Simulation summary

Calculations on a (11-20)-oriented surface of InSc2Se in R-3m (7.3 Å thin film) with HISS yield a work function of 3.29 eV.
Calculations on neutral selenium on the tellurium site in a sheet of BiCuSeTe (pure-element reservoirs, 32-atom supercell) with PBEsol yield a formation energy of -0.27 eV.
Calculations on CoCuAl3 in R3m with PBEsol (remark: without LO-TO splitting) yield a highest zone-center phonon frequency of 339 cm-1.
Calculations on Ga4As3Bi in P-43m with PBEsol yield a calculated band gap of 0.00 eV.
With PBEsol, we obtain for a neutral native nitrogen interstitial in Hf3N2O3 in Cmc21 (supercell size: 32 atoms) a net spin moment of the cell of 1 μB and a largest spin moment on one atom of 0.203 μB.
Calculations on a (010) surface slab of IrTe5 (around 8 Å in thickness) with r²SCAN yield a work function of 4.95 eV.
With DD-r2SCANH, we obtain for AuNa3K2O4 in C2/m a calculated widest gap near the Fermi level of 4.790 eV and a calculated gap between filled and empty levels of 4.790 eV.
Calculations on a (1 1 0)-oriented surface of AgLaMgCa in P4mm (8.0 Å thin film) with HISS+SOC yield a calculated band gap of 0.00 eV.
Calculations on a molybdenum substitutional on tantalum (site 2 of 2) in Ru6NbTa2Ti3 in P4mm (1/4 substitution) with SevenNet-l3i5 (machine-learned potential) yield a substitution energy of 0.66 eV.
With r2SCAN+SOC, we obtain for a (1 0 0)-oriented surface of InPtMg in I4mm (8.7 Å thin film) a work function of 3.91 eV.
Calculations on Na9Ta2VTe12 in P3m1 with PET-MAD-S 1.6 (machine-learned potential) yield a bulk modulus of 21 GPa.
With optB88-vdW, we obtain for the neutral strontium vacancy in GaZnPd2Sr in I-4m2 (supercell size: 25 atoms) a density of states within about 0.4 eV of the Fermi level of 0.419 states/eV per atom.